DFT results

Crystal, Space group, Method, Remark, Result
tetragonal ZrMoO4, I41/amd, "a search for hops corrected in HSE06 (with a learned potential, which alone relaxed some or all structures)", here with no correction for the supercell's size, HSE06 migration energy for vacancy-mediated O diffusion along the most favorable pathway 0.08 eV
orthorhombic CaCoC2(100) surface, Amm2, r²SCAN, -, surface formation energy 1.37 J/m^2
hexagonal Ga2TeS, P-6m2, r2SCAN+rVV10, -, formation energy -0.51 eV/atom
orthorhombic chromium(II) orthosilicate (Cr2SiO4), Fddd, r²SCAN, -, density 4.27 g cm⁻³; signed distance to the hull of all other phases (positive above) 113 meV atom⁻¹; cohesive energy of the solid 5.63 eV/atom